DFT results

Calculations on zinc-site carbon in LiNbO3-type ZnTiO₃ (1 in 8) with PBEsol+DMFT yield a largest lasting moment of a d shell in the paramagnet of 0.565 μB and a largest instantaneous moment of a d shell of 1.283 μB.
With PBEsol+DMFT, we obtain for CoNi₂Te₂(010) surface in Ibam (5.2 Å film) a largest lasting moment of a d shell in the paramagnet of 0.375 μB, a largest instantaneous moment of a d shell of 1.476 μB and a mass enhancement of the quasiparticles of 1.810.
With PBEsol+DMFT, we obtain for Na2FeGeS4 in I-4 a largest lasting moment of a d shell in the paramagnet of 3.758 μB and a largest instantaneous moment of a d shell of 3.803 μB.
Calculations on Nb₂VRu₆Zn₃ in Immm with PBEsol+DMFT yield a largest lasting moment of a d shell in the paramagnet of 0.132 μB, a largest instantaneous moment of a d shell of 1.731 μB and a mass enhancement of the quasiparticles of 1.168.
Calculations on Ti₂BrCl₃I₂ in Pm with PBEsol+DMFT yield a largest lasting moment of a d shell in the paramagnet of 0.575 μB, a largest instantaneous moment of a d shell of 1.461 μB and a mass enhancement of the quasiparticles of 1.648.
With PBEsol+DMFT, we obtain for antimony-site tin (site 2 of 3) in La₂MnPd₃Sb₄ in C222 (1 in 12) (remark: not the ground state) a largest lasting moment of a d shell in the paramagnet of 3.514 μB and a largest instantaneous moment of a d shell of 3.650 μB.
With PBEsol+DMFT, we obtain for CoPt₈ in I4/mmm a largest lasting moment of a d shell in the paramagnet of 1.765 μB and a largest instantaneous moment of a d shell of 1.989 μB.
Calculations on a neutral missing ruthenium atom in Mo₂RuNiSi₂ in R3m (24-atom cell) with PBEsol+DMFT yield a largest lasting moment of a d shell in the paramagnet of 0.285 μB and a largest instantaneous moment of a d shell of 1.804 μB.
Calculations on Ta₂NbW₅ in P2/m with PBEsol+DMFT yield a largest lasting moment of a d shell in the paramagnet of 0.000 μB and a largest instantaneous moment of a d shell of 1.706 μB.
With PBEsol+DMFT, we obtain for cobalt-site iron in HfIrCoIn in F4̄3m (1 in 8) a largest lasting moment of a d shell in the paramagnet of 0.980 μB and a largest instantaneous moment of a d shell of 1.826 μB.
Calculations on Ti substituting for Mn (site 1 of 3) in MnGa in R-3m (1 in 13) with PBEsol+DMFT yield a largest lasting moment of a d shell in the paramagnet of 1.828 μB and a largest instantaneous moment of a d shell of 2.595 μB.
Calculations on calcium-site potassium in BaCaCuBiO₅ in P4mm (1 in 4) with PBEsol+DMFT yield a largest lasting moment of a d shell in the paramagnet of 0.010 μB and a largest instantaneous moment of a d shell of 0.474 μB.
With PBEsol+DMFT, we obtain for ScNbFeGe2 in C2/m a largest lasting moment of a d shell in the paramagnet of 0.402 μB, a largest instantaneous moment of a d shell of 1.796 μB and a mass enhancement of the quasiparticles of 1.262.
With PBEsol+DMFT, we obtain for silicon-site aluminum in CuSiO₃ in Pmma (25% Al) (remark: not the ground state) a largest lasting moment of a d shell in the paramagnet of 0.626 μB and a largest instantaneous moment of a d shell of 0.907 μB.
Calculations on germanium-site copper in Mg₂GeO₄ in Fd3̄m (12.5% Cu) with PBEsol+DMFT yield a largest lasting moment of a d shell in the paramagnet of 1.100 μB and a largest instantaneous moment of a d shell of 1.298 μB.
Calculations on LaRhPF(100) surface in P4/nmm (3.9 Å film) with PBEsol+DMFT yield a largest lasting moment of a d shell in the paramagnet of 0.023 μB, a largest instantaneous moment of a d shell of 1.164 μB and a mass enhancement of the quasiparticles of 1.044.